First-principles data

formula	space group	case	method	result	experiment
Ti₁₀Mn₇C₂	I4/mmm	-	r²SCAN	calculated density 5.80 g cm⁻³; energy above the convex hull of competing phases 12 meV/atom; atomisation energy per atom 4.77 eV atom⁻¹; density of states at the Fermi level 0.70 per eV per atom	-
CrFe₃As₃	P2₁/m	-	r²SCAN+rVV10	calculated density 7.22 g cm⁻³; energy above the convex hull of competing phases 84 meV/atom; atomisation energy per atom 4.07 eV atom⁻¹; density of states at the Fermi level 0.51 per eV per atom	-
Ti₄MnGaAl₂	P4/mmm	-	r²SCAN	calculated density 4.79 g cm⁻³; energy above the convex hull of competing phases 55 meV/atom; atomisation energy per atom 4.38 eV atom⁻¹; density of states at the Fermi level 0.59 per eV per atom	-
PdZrO3	C2	-	r²SCAN	calculated density 6.76 g cm⁻³; energy above the convex hull of competing phases 81 meV/atom; atomisation energy per atom 6.06 eV atom⁻¹	-
Ca3MoO5	C2/m	-	r²SCAN	calculated density 4.10 g cm⁻³; energy above the convex hull of competing phases 53 meV/atom; atomisation energy per atom 5.75 eV atom⁻¹	-
NbMoZn4	P63mc	-	r²SCAN	calculated density 8.80 g cm⁻³; atomisation energy per atom 3.16 eV atom⁻¹; density of states at the Fermi level 0.306 per eV per atom	-
GdIBr	P6₃mc	-	r²SCAN+rVV10	calculated density 6.10 g cm⁻³; energy above the convex hull of competing phases 13 meV/atom; atomisation energy per atom 4.15 eV atom⁻¹	-
W₄Ge₃	I4/mmm	-	r²SCAN	calculated density 14.83 g cm⁻³; energy above the convex hull of competing phases 252 meV/atom; atomisation energy per atom 5.96 eV atom⁻¹; density of states at the Fermi level 0.74 per eV per atom	-
Na2SiH6	P-3m1	-	r²SCAN	calculated density 1.57 g cm⁻³; atomisation energy per atom 2.45 eV atom⁻¹	-
WGa	Cmce	-	r²SCAN	calculated density 12.15 g cm⁻³; energy above the convex hull of competing phases 86 meV/atom; atomisation energy per atom 5.37 eV atom⁻¹; density of states at the Fermi level 0.28 per eV per atom	-
Ga₃S₄	P3m1	spin-restricted	r²SCAN+rVV10	calculated density 3.88 g cm⁻³; atomisation energy per atom 3.81 eV atom⁻¹	-
Cs₄NaPbNS₃	P2₁/c	-	r²SCAN	calculated density 3.95 g cm⁻³; energy above the convex hull of competing phases 62 meV/atom; atomisation energy per atom 3.00 eV atom⁻¹	-
TlNbF₆	Fm3̄m	-	r²SCAN	calculated density 3.26 g cm⁻³; atomisation energy per atom 4.79 eV atom⁻¹	-
CrIrSi₂	P2₁	-	r²SCAN	calculated density 9.78 g cm⁻³; energy above the convex hull of competing phases 135 meV/atom; atomisation energy per atom 5.39 eV atom⁻¹; density of states at the Fermi level 0.25 per eV per atom	-
NbTeF₂	P6/mmm	-	r²SCAN+rVV10	calculated density 4.10 g cm⁻³; energy above the convex hull of competing phases 90 meV/atom; atomisation energy per atom 4.92 eV atom⁻¹	-
Ge₂IrO₆	P2₁/c	-	r²SCAN	calculated density 8.17 g cm⁻³; energy above the convex hull of competing phases 21 meV/atom; atomisation energy per atom 5.05 eV atom⁻¹	-
FeZrF₆	P1̄	-	r²SCAN+U	calculated density 3.50 g cm⁻³; energy above the convex hull of competing phases 20 meV/atom	-
Fe₃Zn₃As₄	Im3̄m	-	r²SCAN+rVV10	calculated density 7.22 g cm⁻³; energy above the convex hull of competing phases 289 meV/atom; atomisation energy per atom 3.07 eV atom⁻¹; density of states at the Fermi level 0.45 per eV per atom	-
Ga₂Ge₇	P3̄m1	-	r²SCAN	calculated density 5.30 g cm⁻³; energy above the convex hull of competing phases 20 meV/atom; atomisation energy per atom 3.63 eV atom⁻¹; density of states at the Fermi level 0.05 per eV per atom	-
tribarium tungstate	Fm3̄m	-	r²SCAN	calculated density 6.62 g cm⁻³; energy above the convex hull of competing phases 106 meV/atom; atomisation energy per atom 5.95 eV atom⁻¹	-
K2Ag4S3	C2/m	-	r²SCAN+rVV10	calculated density 5.01 g cm⁻³; energy above the convex hull of competing phases -16 meV/atom; atomisation energy per atom 3.24 eV atom⁻¹	-
Sc₂₀Mn₃Ni₄	Amm2	-	r²SCAN	calculated density 3.82 g cm⁻³; atomisation energy per atom 4.18 eV atom⁻¹; density of states at the Fermi level 1.067 per eV per atom	-
CaRuO₅	P2₁/c	-	r²SCAN	calculated density 3.84 g cm⁻³; energy above the convex hull of competing phases 69 meV/atom; atomisation energy per atom 4.72 eV atom⁻¹	-
ZrSe2	Pmmn	-	r²SCAN+rVV10	calculated density 5.11 g cm⁻³; atomisation energy per atom 5.24 eV atom⁻¹	ZrSe2 (P-3m1): cohesive energy 5.09 eV per atom (heats of formation); ZrSe2 (hexagonal, P-3m1): density 5.48 g/cm³
PbBi₂MgO₈	Imm2	-	r²SCAN	calculated density 8.19 g cm⁻³; energy above the convex hull of competing phases 41 meV/atom; atomisation energy per atom 3.91 eV atom⁻¹	-
FeCo₂Zn	Fm3̄m	-	r²SCAN	calculated density 8.71 g cm⁻³; energy above the convex hull of competing phases 88 meV/atom; atomisation energy per atom 3.95 eV atom⁻¹; density of states at the Fermi level 0.90 per eV per atom	-
SbAsSe₄	C2/m	-	r²SCAN+rVV10	calculated density 5.05 g cm⁻³; energy above the convex hull of competing phases 134 meV/atom; atomisation energy per atom 2.82 eV atom⁻¹	-
ZnCr₂ZrSe₆	Cm	-	r²SCAN+rVV10	calculated density 5.49 g cm⁻³; energy above the convex hull of competing phases 35 meV/atom; atomisation energy per atom 4.18 eV atom⁻¹; density of states at the Fermi level 0.09 per eV per atom	-
Cu11O8(AsO4)2	P-1	-	r²SCAN	calculated density 5.86 g cm⁻³; energy above the convex hull of competing phases 39 meV/atom; atomisation energy per atom 4.11 eV atom⁻¹	-
NiSc₂O₅	P1̄	-	r²SCAN+U	calculated density 4.22 g cm⁻³; energy above the convex hull of competing phases 88 meV/atom	-
MoCoPd₃P₅	P2	-	r²SCAN+rVV10	calculated density 7.01 g cm⁻³; energy above the convex hull of competing phases 95 meV/atom; atomisation energy per atom 4.67 eV atom⁻¹; density of states at the Fermi level 0.33 per eV per atom	-
W₇Cr	Im3̄m	-	revTPSS	calculated density 18.30 g cm⁻³; density of states at the Fermi level 0.48 per eV per atom	-